Computed values

Q: What does EV93 give for BaScSn in P4/nmm?
A: The density of states within about 0.2 eV of the Fermi energy is 1.208 states/eV per atom.

Q: What does hybrid DFT (HSE06) give for the (100) surface of Au2AgIn in I-4m2 (6.1 Å film)?
A: The density of states within about 0.2 eV of the Fermi energy is 0.304 states/eV per atom.

Task: estimate the DFT-PBEsol result for the (10-10) surface of CrIr5 in P-62m (4.1 Å film).
Answer: density of states within about 0.2 eV of the Fermi energy 1.518 states/eV per atom, spin polarisation near the Fermi level 12.01 % and largest local magnetic moment (spin contribution) 1.896 μB

Task: estimate the DFT (LDA) result for the (100) surface of Sr2FeMoO6 in I4/m (11.0 Å film).
Answer: density of states within about 0.2 eV of the Fermi energy 0.195 states/eV per atom, spin polarisation near the Fermi level -92.99 % and largest local magnetic moment (spin contribution) 3.574 μB